crystal	space group	case	theory	remark	result
Lu6O3N2	C2/m	+0.75% isotropic strain within the (100) plane	HSE06	-	near-Fermi-level density of states (DOS, window half-width ≈ 0.4 eV) 0.289 states/eV per atom
PbTiScN	P-3m1	P-3m1-ordered, unlike-pair fraction 17%	r²SCAN+SOC	-	near-Fermi-level density of states (DOS, window half-width ≈ 0.4 eV) 0.501 states/eV per atom; relative energy vs. the P-3m1 ordering with 0% heteroatomic pairs 7.318 meV atom⁻¹
TaTi3C3	Cmcm	-	PBEsol	-	near-Fermi-level density of states (DOS, window half-width ≈ 0.4 eV) 0.359 states/eV per atom
Ni4Ca4Si3Ge	R3	+1.5% isotropic strain within the (0001) plane	LDA	-	near-Fermi-level density of states (DOS, window half-width ≈ 0.4 eV) 0.404 states/eV per atom
Cr6V7	R-3m	(0001) plane strained biaxially by +4.5%, remaining dimensions unchanged	r2SCAN	doubtful: the average over energy may be far from the value at the Fermi level itself, and can even change the other way	near-Fermi-level density of states (DOS, window half-width ≈ 0.4 eV) 0.991 states/eV per atom
AlIrZrBe	P-42m	-	PBEsol	-	near-Fermi-level density of states (DOS, window half-width ≈ 0.4 eV) 0.332 states/eV per atom; ΔE vs. F-43m order 113.2 meV atom⁻¹
AlTiN2	Pmma	-	r2SCAN	-	near-Fermi-level density of states (DOS, window half-width ≈ 0.4 eV) 0.409 states/eV per atom
InFe2Ti	P4/mmm	FM configuration	WC	-	near-Fermi-level density of states (DOS, window half-width ≈ 0.4 eV) 1.071 states/eV per atom; electron spin polarization in an energy window around EF -43.07 %; largest single-site spin moment (m_max) 0.498 μ_B